DFT results

r2SCAN+rVV10 on r2SCAN geometries run on Al atom dissolved interstitially in amorphous Sc2O3, q = +3, mean over supercells (remark: not checked against measurements; a learned potential made the glass; a lower path may be missing) finished: migration barrier over 10 Å from the lowest-energy site = 3.90 eV
r2SCAN+rVV10 on r2SCAN geometries run on an extra Co atom in amorphous HfSiO4, charge 0, mean over cells (remark: not checked against measurements; a learned potential made the glass; charge or spin leaves the guest in some cells; an electronic state is unsure) finished: migration barrier over 10 Å from the lowest-energy site = 1.33 eV
r2SCAN run on Ni atom dissolved interstitially in amorphous SiO2, q = +1, mean over supercells (remark: this method missed its lab check; a learned potential made the glass) finished: migration barrier over 10 Å from the lowest-energy site = 0.82 eV
HSE06 on r2SCAN geometries run on extra Al atom in densified amorphous SiO2, q = 0, mean over supercells (remark: not checked against measurements; the glass is a bond-switching model) finished: migration barrier over 10 Å from the lowest-energy site = 2.78 eV
PBEsol on r2SCAN geometries run on additional Mo atom in phosphosilicate glass (PSG) containing one P atom for every eight Si atoms, q = +1, mean over supercells (remark: not checked against measurements; the glass is a bond-switching model; a lower path may be missing) finished: migration barrier over 10 Å from the lowest-energy site = 2.22 eV
HSE06 on r2SCAN geometries run on interstitial Zn atom in a-SiOₓ (x = 1.75), q = 0, mean over supercells (remark: not checked against measurements; the glass is a bond-switching model) finished: migration barrier over 10 Å from the lowest-energy site = 1.28 eV
HSE06 on r2SCAN geometries run on an extra K atom in amorphous SrTiO3, charge +1, mean over cells (remark: not checked against measurements; a learned potential made the glass; a lower path may be missing) finished: migration barrier over 10 Å from the lowest-energy site = 2.12 eV
r2SCAN+rVV10 on r2SCAN geometries run on Cu atom dissolved interstitially in amorphous TiO2, q = +2, mean over supercells (remark: not checked against measurements; a learned potential made the glass; a lower path may be missing) finished: migration barrier over 10 Å from the lowest-energy site = 1.98 eV
r2SCAN+rVV10 on r2SCAN geometries run on Cu atom dissolved interstitially in amorphous Zn2SiO4, q = +2, mean over supercells (remark: not checked against measurements; a learned potential made the glass; a lower path may be missing) finished: migration barrier over 10 Å from the lowest-energy site = 2.21 eV
PBEsol on r2SCAN geometries run on an extra Al atom in amorphous Y2Si2O7, charge +3, mean over cells (remark: not checked against measurements; a learned potential made the glass; a lower path may be missing) finished: migration barrier over 10 Å from the lowest-energy site = 4.17 eV
PBEsol on r2SCAN geometries run on interstitial metal atom, Cu, in organosilicate low-k dielectric (SiCOH) with [CH3]/[Si] = 2/3, q = 0, mean over supercells (remark: not checked against measurements; the glass is a bond-switching model; charge or spin leaves the guest in some cells; a lower path may be missing) finished: migration barrier over 10 Å from the lowest-energy site = 1.27 eV
r2SCAN+rVV10 on r2SCAN geometries run on interstitial Sn atom in a-SiOₓ (x = 1.5), q = 0, mean over supercells (remark: not checked against measurements; the glass is a bond-switching model; an electronic state is unsure) finished: migration barrier over 10 Å from the lowest-energy site = 1.58 eV
r2SCAN+rVV10 on r2SCAN geometries run on interstitial Sn in amorphous BN with sp²-hybridized bonding, q = +1, mean over supercells (remark: not checked against measurements; the glass is a bond-switching model; a lower path may be missing; may be too low, as a lower state was found; charge or spin leaves the guest in some cells) finished: migration barrier over 10 Å from the lowest-energy site = 3.38 eV
HSE06 on r2SCAN geometries run on interstitial La atom in amorphous hydrogenated silicon nitride, a-SiN:H, containing 20 at.% H, q = +1, mean over supercells (remark: not checked against measurements; the glass is a bond-switching model; a lower path may be missing; the guest binds to a flaw of the glass in some cells) finished: migration barrier over 10 Å from the lowest-energy site = 5.34 eV
HSE06 on r2SCAN geometries run on an extra Mo atom in amorphous SiO2 with one OH group to six Si, charge +1, mean over cells (remark: not checked against measurements; the glass is a bond-switching model; a lower path may be missing; a saddle is unconfirmed) finished: migration barrier over 10 Å from the lowest-energy site = 3.35 eV
r2SCAN run on an extra Sn atom in amorphous InGaZnO4, charge +4, mean over cells (remark: not checked against measurements; a learned potential made the glass; a lower path may be missing) finished: migration barrier over 10 Å from the lowest-energy site = 3.75 eV
PBEsol on r2SCAN geometries run on an extra Mo atom in organosilicate glass (SiCOH) with one methyl group to three Si, charge 0, mean over cells (remark: not checked against measurements; the glass is a bond-switching model; a saddle is unconfirmed; a lower path may be missing) finished: migration barrier over 10 Å from the lowest-energy site = 2.33 eV
r2SCAN+rVV10 on r2SCAN geometries run on an extra Ca atom in amorphous SiOₓ with x = 1.5, charge +1, mean over cells (remark: not checked against measurements; the glass is a bond-switching model; charge or spin leaves the guest in some cells) finished: migration barrier over 10 Å from the lowest-energy site = 0.83 eV
HSE06 on r2SCAN geometries run on Al atom dissolved interstitially in amorphous Si4O5N2, q = +1, mean over supercells (remark: not checked against measurements; a learned potential made the glass; a lower path may be missing) finished: migration barrier over 10 Å from the lowest-energy site = 3.48 eV
HSE06 on r2SCAN geometries run on isolated Ga atom dissolved interstitially in a-C:H (H atomic fraction 36%), q = 0, mean over supercells (remark: not checked against measurements; the glass is a bond-switching model; charge or spin leaves the guest in some cells; a lower path may be missing) finished: migration barrier over 10 Å from the lowest-energy site = 2.62 eV
PBEsol on r2SCAN geometries run on additional Li atom in carbon-doped oxide (SiCOH) with one methyl per Si atom, q = +1, mean over supercells (remark: not checked against measurements; the glass is a bond-switching model) finished: migration barrier over 10 Å from the lowest-energy site = 0.88 eV
r2SCAN run on Cu atom dissolved interstitially in amorphous TeO2, q = 0, mean over supercells (remark: not checked against measurements; a learned potential made the glass; charge or spin leaves the guest in some cells) finished: migration barrier over 10 Å from the lowest-energy site = 1.28 eV
r2SCAN run on Ru atom dissolved interstitially in amorphous Y2Si2O7, q = +2, mean over supercells (remark: not checked against measurements; a learned potential made the glass) finished: migration barrier over 10 Å from the lowest-energy site = 3.38 eV
HSE06 on r2SCAN geometries run on Na atom dissolved interstitially in amorphous ZrO2, q = +1, mean over supercells (remark: not checked against measurements; a learned potential made the glass; a lower path may be missing) finished: migration barrier over 10 Å from the lowest-energy site = 3.03 eV